DFT results

ligand-dissociation step Ru(CH$_{3}$C(O)CHC(CH$_{2}$)O)* ⟶ Ru* + CH$_{3}$C(O)CHC(CH$_{2}$)O* at the Ru(10$\bar{1}$5) surface
functional: harmonic transition-state theory on optB88-vdW//rev-vdW-DF2
remark: the same calculation in rev-vdW-DF2 missed its lab check on barriers; no saddle, and the path may rise further
log10 of the forward rate coefficient in s⁻¹ at 200 °C: 2.3
log10 of the forward rate coefficient in s⁻¹ at 300 °C: 4.2
log10 of the forward rate coefficient in s⁻¹ at 400 °C: 5.5
base-10 logarithm of the per-site reverse rate constant in s⁻¹ at 300 °C and unit coverages: 6.3

copper in Fm$\bar{3}$m, Zn substituting for Cu at an intrinsic stacking fault (ISF) on (111)
functional: PBEsol on r2SCAN geometries
remark: not checked against measurements
segregation energy at the site closest to the fault plane (negative = bound): -0.033 eV

antipolar Pbca-HfO$_{2}$ with 6.25% of the host cations replaced by lanthanum and 1.56% of the oxygen sites left vacant to compensate, stress-free, Hf$_{30}$La$_{2}$O$_{63}$ SQS supercell, one configuration
functional: DFT-PBEsol
remark: not checked against measurements
smallest of the three pseudocubic lattice parameters: 5.020 Å
b$_{pc}$ (a$_{pc}$ ≤ b$_{pc}$ ≤ c$_{pc}$): 5.091 Å
maximum pseudocubic lattice parameter: 5.247 Å

oxygen vacancy with incorporated chlorine near the interface between amorphous SiO$_{2}$ and the amorphous InGaZnO$_{4}$ beneath it, 0.8 Å from interface 1 on the amorphous InGaZnO$_{4}$ side
functional: HISS
remark: one site in one model; the glass itself may hold the carrier; the same calculation in HSE06 missed its lab check
(+3/+2) charge transition level above the a-InGaZnO$_{4}$ VBM: 0.49 eV
(+2/+1) charge transition level above the a-InGaZnO$_{4}$ VBM: 0.86 eV

α-cristobalite SiO2(101) with 4.9 single silanols per nm², reaction O-Hf(OEt)3* → O-HfH(OEt)2* + MeCH=O (β-hydride elimination; following O-H* + Hf(OEt)4 → O-Hf(OEt)3* + EtOH; the grafted Hf is bonded to one O and one OH of the surface), 1.63 nm² cell
functional: transition-state theory on RPBE//r2SCAN+rVV10
remark: not checked against measurements; the products lie above the transition state; the saddle may be that of another motion
log k (base 10, s⁻¹), 100 °C: -10.6
log k (base 10, s⁻¹), 200 °C: -5.7
log k (base 10, s⁻¹), 300 °C: -2.5
log k (base 10, s⁻¹), 400 °C: -0.2

ligand-exchange intermediate for RuCl2(CO)3(g) + AlH3(g) → RuHCl(CO)3(g) + AlH2Cl(g), singlet, both breaking and forming bonds present
functional: ωB97X-D3(BJ)
Ru-Cl internuclear distance for the bond broken in going from reactants to products: 2.46 Å
bond order (Mayer) of the Ru–Cl bond broken on going from reactants to products: 0.51
Al-H internuclear distance for the bond broken in going from reactants to products: 1.80 Å
bond order (Mayer) of the Al–H bond broken on going from reactants to products: 0.34
Ru–H distance (bond formed in the reaction): 1.68 Å
Mayer bond order of the Ru–H bond formed in the reaction: 0.56

polar orthorhombic (Pca21) HfO$_{2}$ with Si on 6.25% of the cation sites, (111) thin film under +2% epitaxial strain, equal biaxial, one Hf$_{30}$Si$_{2}$O$_{64}$ SQS supercell, single-domain, Cartesian 1 along the longest lattice vector of the polar cell, 3 along +P with fluorite as the zero of polarization
functional: DFT-PBEsol
remark: not checked against measurements; the polar phase is strongly distorted
clamped-film piezoelectric coefficient d$_{33}$,f along the film normal: 0.98 pm/V

monoclinic HfO2 in P21/c, Mo on Hf's site, net spin 1 μB at charge -3 and 0 μB at charge -4, in a metastable form at charge -3
functional: DFT-HSE06
remark: one charge is never the lowest (negative U); the host also self-traps holes; such energies were too low in their lab check
vertical luminescence energy for valence-band hole capture, initial defect charge -4: 4.65 eV

H-covered Si(001)-2×1, strained by −1.5% in its plane, reaction Si2H6(g) + H* → SiH3* + SiH4(g) (exchange with a surface group; the molecule's Si atom gives one of its own H atoms to the leaving group, and takes the surface's) at a surface Si atom, in-plane supercell area 2.29 nm²
functional: transition-state theory on r2SCAN+rVV10
remark: not checked against measurements
log₁₀ of the first-order rate constant for reaction from the adsorbed state, in s⁻¹, at 800 °C: 4.2

a-InGaZnO$_{4}$ (low density, 4.75 g/cc), O atom (bonded to 1 In and 2 Ga; 3.09 Å from the defect) at an O vacancy holding one H (charge -1; as H on metal; the missing O was bonded to 1 Ga and 3 Zn; nearest metals Ga at 1.7 Å, Zn at 1.8 Å, Zn at 2.1 Å, Ga at 3.7 Å and In at 3.7 Å)
functional: HSE06 on r2SCAN geometries
remark: such values missed their lab check; a learned potential made the glass; it may ionize in a larger cell; metals trap two of the electrons, and in HSE06 such forms are almost never as stable as charge +1
C_Q(¹⁷O): 4.75 MHz

adsorbate-free Mo(110), Zr atom (bonded to 4 N) of intact adsorbed Zr(NMe2)4, surface concentration Γ = 0.89 nm⁻²
functional: PBEsol ΔSCF on r2SCAN+rVV10 geometries
remark: not checked against measurements; less sure for a transition metal in a compound
core-level Zr 3d5/2 binding-energy shift (relative to Zr bonded to 4 N in gaseous Zr(NMe2)4, after adding the adsorbate-free surface's work function): -0.55 eV

a single Ru adatom on Ta(110) under 3% of biaxial compression
functional: RPBE
remark: the same calculation in r2SCAN+rVV10 missed its lab check on metal adatoms
E$_{ads}$ (vs. isolated atom, negative = bound): -6.383 eV

amorphous In2O3, O atom (of a hydroxyl; neighbours In at 2.23 Å (which has 6 O), In at 2.32 Å (6 O), In at 2.33 Å (6 O); H at 0.970 Å; 0.97 Å from the defect) at interstitial H (charge +1; as a hydroxyl; nearest metals In at 2.5 Å, In at 2.6 Å, In at 2.7 Å, In at 2.8 Å and In at 3.0 Å)
functional: LAK with a full core hole on r2SCAN geometries
remark: such values missed their lab check; a learned potential made the glass
O K-edge XAS onset shift vs. the same atom in the defect-free structure: 1.92 eV
ΔE$_{centroid}$ (O K-edge XAS, relative to the same atom without the defect): 0.83 eV

bare Co(0001), HfCl4 adsorbed on a full inhibitor layer of butanethiol (bound by BuSH → C4H9S* + ½ H2; 6.1 per nm²), 1.47 nm² cell
functional: r2SCAN+rVV10
minimum interatomic distance between Hf of the adsorbed molecule and H of the inhibitor layer: 2.89 Å
h(Hf) of the precursor above the uppermost heavy atom of the unperturbed layer: 3.6 Å
net molecular charge in the adsorbed state (Bader partitioning): -0.01 e

bilayer of WSSe (S-W-Se from the bottom) on WSSe (Se-W-S from the bottom) in AbA CbC stacking, stacking listed bottom to top, anions in uppercase
functional: rev-vdW-DF2
remark: not checked against measurements
valence band edge E$_{v}$ relative to the vacuum above the top surface: -4.762 eV
conduction band edge with respect to the vacuum level above the slab: -3.635 eV

F-doped amorphous In-Ga-O (one F_O, In:Ga = 1:2), at an O site with original Ga–O bond lengths of 1.87, 1.88 and 2.04 Å, E$_{F}$ at the CBM, referenced to ½F$_{2}$ and ½O$_{2}$
functional: DD-PBE0
remark: a learned potential made the glass; not checked against measurements; one site in one model
E$_{f}$ (q = +1): 0.25 eV
E$_{f}$ (q = -1): 0.72 eV

vacuum-separated ZrO$_{2}$ (001) slab containing 6 cation planes and constructed from the non-centrosymmetric orthorhombic structure (space group Pca2_1), 1 × (2 F in place of one O) on each side of the 27 Å² cell, polar c-axis, sides named by the as-cut polarization direction
functional: one-shot HSE06 on r2SCAN+rVV10 orbitals and geometries
remark: not checked against measurements; the film left that phase as it relaxed, and what it became depends on the search; rough, as the bare film leaves this phase
energy of the exchange reaction between the bare film and HF, evolving H$_{2}$O, per O replaced by 2 F (negative if exothermic): -2.923 eV

interstitial H near the interface of SiO$_{2}$ on Si$_{0.75}$Ge$_{0.25}$(110) strained to Si, 8.5 Å deep in Si$_{0.75}$Ge$_{0.25}$ from interface 2, bonded to 2 Si in the +1 charge state and to 1 Si in the -1 state
functional: DFT-r2SCAN
remark: one site in one model; the same calculation in HSE06 missed its lab check
+1/-1 trap level above the Si$_{0.75}$Ge$_{0.25}$ valence band edge: 0.27 eV

IrAl in Pm$\bar{3}$m, random distribution of aluminum vacancies, concentration 24% on the aluminum sublattice, 11.8 per 100 sites overall
functional: DFT-PBEsol
typical Al–Al nearest-neighbor distance: 2.87 Å
typical nearest-neighbor distance from Al to Ir: 2.51 Å
typical Ir–Ir nearest-neighbor distance: 2.83 Å

gaseous AgF2, name: silver difluoride
functional: binary-encounter-Bethe (BEB) theory on Hartree-Fock orbitals with an ωB97M-V threshold
remark: not checked against measurements; Hartree-Fock's electronic state may differ from DFT's
peak value of the total electron ionisation cross-section Q$_{ion}$: 6.33 Å²
peak position of the electron-impact ionization cross section: 114 eV

an isolated pair of neutral K and Ru atoms, lowest electronic state found, classical scattering by the repulsive part of the potential, K striking Ru at rest, by laboratory energy
functional: scalar-relativistic r2SCAN
remark: not checked against measurements
cross-section for nuclear stopping at an energy of 139 eV: 216 eV Å²
cross-section for nuclear stopping at an energy of 416 eV: 402 eV Å²
cross-section for nuclear stopping at an energy of 1387 eV: 725 eV Å²
cross-section for nuclear stopping at an energy of 4161 eV: 1070 eV Å²

3C-SiC in F-43m, Mn on C's site, charge +1, 2 unpaired electrons, Mn relaxed off the site, like an interstitial beside a vacancy, no free-carrier scattering
functional: HSE06 (partly with r2SCAN force constants) + T-matrix and Boltzmann transport
remark: the same calculation in r2SCAN missed its lab check on dopants that give free carriers; the defect's scattering is probably a little low; leaves out scattering by the defect's spin or reorientation; may not be converged in the phonon mesh; from a small supercell, whose images affect the defect strongly
threshold defect concentration (10% decrease in lattice thermal conductivity κ$_{lat}$, 300 K): 1.7e+18 cm⁻³
threshold defect concentration (50% decrease in lattice thermal conductivity κ$_{lat}$, 300 K): 3.4e+19 cm⁻³

gas-phase electron-impact dissociative ionization SiH(OH) + e⁻ → H⁺ + Si(OH) + 2e⁻
functional: ωB97M-V//ωB97X-D3(BJ)
remark: not checked against measurements
thermochemical reaction threshold ΔE(0 K): 16.62 eV

clean tungsten (110) surface, reaction [C4H10N]* + MoCl5 → Cl* + [C4H10N]MoCl4* at a full inhibitor layer of butylamine (bound by BuNH2 → C4H10N* + ½ H2; 6.1 per nm²), less one molecule per cell,, in-plane cell area 1.48 nm²
functional: r2SCAN+rVV10
remark: not checked against measurements; the top may be a constrained point on the way into the layer
ΔE$_{TS}$ (vs. separated reactants): -1.22 eV

gaseous WOF2
functional: PBE0-D3(BJ)
total dipole moment: 1.37 D
E$_{HOMO}$: -7.03 eV
calculated HOMO–LUMO separation: 3.88 eV
zero-point energy: 18.3 kJ/mol
standard molar entropy S°_m(298 K): 310 J/(mol K)

O_i in a-In-Ga-Zn-O (In:Ga:Zn = 3:2:1), site whose relaxed q = 0 state is a peroxy group, bonds in Å: first O to Ga 1.86 and In 2.18, second O to Ga 2.16 and In 2.17
functional: HISS
remark: a learned potential made the glass; not checked against measurements, and a related check on crystals missed; a single hole may be bound too weakly; one site in one model; includes a lasting rearrangement of the glass
(0/−1) defect level below the bottom of the conduction band: 0.54 eV
(−1/−2) defect level below the bottom of the conduction band: 1.50 eV
(0/−1) defect level above the top of the valence band: 2.78 eV
(−1/−2) defect level above the top of the valence band: 1.82 eV

gas-phase reaction Ti(NMe2)(OMe)3 → Ti(NMe2)(OMe)2 + OMe
functional: ωB97M(2)//PBE0-D3(BJ)
remark: not checked against measurements
ΔH$_{diss}$(298 K) of the bond: 400.4 kJ/mol

first TS on the Si–O cleavage pathway for attack of HF together with H$_{3}$O⁺ on the SiO$_{2}$ model cluster Si(OH)$_{2}$F-OSi(OH)$_{3}$ in water, 3 further explicit waters, etchant at 1 mol/L, its parts already together, associative path; at this point: Si-F forms and H transfer
functional: ωB97M-V/SMD//B3LYP-D4
WBI of the Si–O bond to the leaving group: 0.69
q$_{IAO}$(central Si): 1.98 e
partial charge on the leaving oxygen from intrinsic atomic orbital analysis: -1.02 e
WBI of the forming Si–F bond: 0.20

TiO$_{2}$ with a rutile-type crystal structure, pseudomorphic (110) layer, equibiaxial strain 0%, crystal symmetry P42/mnm
functional: G0W0@PBEsol on r2SCAN+rVV10 geometries
remark: not checked against measurements
calculated band gap E$_{g}$: 3.56 eV

amorphous Al$_{2}$O$_{3}$ surface with an OH density of 7.2 nm⁻², reaction C3H9OSi* + H* → C3H10OSi at a full inhibitor layer of chlorotrimethylsilane (bound by SiMe3Cl + H* → SiC3H9* + HCl; 2.7 per nm²), in-plane cell area 1.11 nm²
functional: transition-state theory on optB88-vdW//r2SCAN+rVV10
remark: r2SCAN+rVV10 missed its lab check on layers' densities and losses; one patch of a glass that a learned potential made; the slab has a lower form
log10 of net reaction events per site per second at 150 °C, disregarding competing reactions: 3.7
log10 of net reaction events per site per second at 250 °C, disregarding competing reactions: 6.6
log10 of net reaction events per site per second at 350 °C, disregarding competing reactions: 8.6
log10 of net reaction events per site per second at 450 °C, disregarding competing reactions: 9.9

gas-phase reaction SiMe3(NiPr2) → SiMe3(NHiPr) + propene
functional: ωB97M-V//PBE0-D3(BJ)
remark: not checked against measurements
reaction enthalpy change, ΔH$_{rxn}$ (298 K): 55.0 kJ/mol
ΔG$_{r}$ at 298 K and 1 bar: -5 kJ/mol
ΔG$_{r}$ at 500 K and 1 bar: -46 kJ/mol
ΔG$_{r}$ at 700 K and 1 bar: -86 kJ/mol

gaseous SI, name: sulfur monoiodide
functional: ωB97M-V//ωB97X-D3(BJ)
S-centred 3p character of the orbital holding the additional electron in the structurally relaxed anion: 82 %
I-centred 5p character of the orbital holding the additional electron in the structurally relaxed anion: 17 %
r$_{rms}$ (added-electron orbital, anion at its optimized geometry): 1.7 Å